Simulation summary

At the r2SCAN level, Ti₅HfN₄ (C2/m, monoclinic) shows an electrons per atom (filled shells, Hf 5d) of 2.4, a band centre from the Fermi level (filled shells, Hf 5d) of -4.65 eV, an electrons per atom (filled shells, Ti 3d) of 2.7, a band centre from the Fermi level (filled shells, Ti 3d) of -2.40 eV, an electrons per atom (filled shells, N 2p) of 4.1 and a band centre from the Fermi level (filled shells, N 2p) of -5.51 eV.
At the r2SCAN level, YAsO (Imm2, orthorhombic) shows an electrons per atom (filled shells, O 2p) of 4.9 and a band centre from the Fermi level (filled shells, O 2p) of -4.99 eV.
At the r2SCAN level, Zn₄RbAs₂P (P4/mmm, tetragonal) shows an electrons per atom (filled shells, Rb 4p) of 6.0, a band centre from the valence band top (filled shells, Rb 4p) of -11.93 eV, an electrons per atom (filled shells, Zn 3d) of 10, a band centre from the valence band top (filled shells, Zn 3d) of -7.47 eV, an electrons per atom (filled shells, As 4s) of 1.8 and a band centre from the valence band top (filled shells, As 4s) of -10.58 eV.
According to r2SCAN+rVV10, C6H16Cl4N4Pt (P21/c) has an electrons per atom (filled shells, N 2p) of 4.1, a band centre from the valence band top (filled shells, N 2p) of -5.13 eV, an electrons per atom (filled shells, H 1s) of 0.6, a band centre from the valence band top (filled shells, H 1s) of -5.60 eV, an electrons per atom (filled shells, Pt 5d) of 8.0 and a band centre from the valence band top (filled shells, Pt 5d) of -3.68 eV.